Simulation summary

At the DD-r2SCAN level, substitutional Al on the Si site neighboring interstitial F in 4H-carborundum (h configuration on the Si sublattice, M(q = 0) = 0 μ_B, M(q = -1) = 1 μ_B, with the q = 0 state metastable) (remark: a lower electronic state was found; one charge is never the lowest (negative U); one vibration describes it poorly; such values missed their lab check) shows a Huang–Rhys S of the final charge state 0 after a vertical transition at the geometry of charge state -1 of 52, an effective vibrational quantum ħΩ at charge 0 along the generalized coordinate Q between charge states 0 and -1 of 34 meV and an effective vibrational quantum ħΩ at charge -1 along the generalized coordinate Q between charge states 0 and -1 of 43 meV.